{"compound": "HfPdSi", "space_group": "C2/m", "method": "DFT (PBEsol)", "remark": "without LO-TO splitting", "top optical phonon [cm-1]": 469}
{"compound": "RuSi", "space_group": "Pnma", "method": "HSE06 hybrid DFT", "remark": "without LO-TO splitting", "top optical phonon [cm-1]": 443}
{"compound": "AgZn2InO4", "space_group": "I-42m", "system": "-3% axial strain in the [110] direction", "method": "DFT-LDA", "remark": "without LO-TO splitting", "top optical phonon [cm-1]": 580}
{"compound": "TaPd2", "space_group": "Immm", "method": "DFT-LDA", "remark": "without LO-TO splitting", "top optical phonon [cm-1]": 219}